Formula  Space group  System  Functional  Remark  Result
WN  Pm3̄m, no. 221  O hopping between interstitial positions, in its equilibrium configuration O kicks out a host N atom and occupies its site  RPBE on rescaled r2SCAN geometries  not checked against measurements; the lowest interstitial has a host atom off its site, which may take a high barrier to reach; in the undisturbed crystal it would dissolve less, bind to vacancies much more strongly and perhaps move faster; the barrier for three-dimensional diffusion is at rougher settings; one hop wasn't confirmed by a DFT saddle, so a barrier may be higher; a lower path may have been missed; reaching this path from the most stable site may cost more  Em (3D diffusion, without ZPE) 5.33 eV; 3D diffusion barrier with r2SCAN zero-point correction 5.32 eV
Pt  Fm3̄m, no. 225  P hopping between interstitial positions  r2SCAN+rVV10 on rescaled r2SCAN geometries  not checked against measurements; run without spin, though r2SCAN would give the crystal moments; the small cell strains the saddle, raising its energy  Em (3D diffusion, without ZPE) 1.14 eV; 3D diffusion barrier with r2SCAN zero-point correction 1.13 eV
Nb₂N  P3̄1m, no. 162  Cl hopping between interstitial positions, in its equilibrium configuration Cl kicks out a host N atom and occupies its site  PBEsol on rescaled r2SCAN geometries  not checked against measurements; the lowest interstitial has a host atom off its site, which may take a high barrier to reach; in the undisturbed crystal it would dissolve less, bind to vacancies more strongly and perhaps move faster; the small cell strains the saddle, raising its energy; reaching this path from the most stable site may cost more  Em (3D diffusion, without ZPE) 3.09 eV; 3D diffusion barrier with r2SCAN zero-point correction 3.09 eV
WC  P6̄m2, no. 187  B hopping between interstitial positions, via a kick-out step in which B replaces a lattice C atom  r2SCAN meta-GGA  not checked against measurements; a lower path may have been missed  Em (3D diffusion, without ZPE) 5.44 eV; zero-point-corrected energy barrier to three-dimensional migration 5.42 eV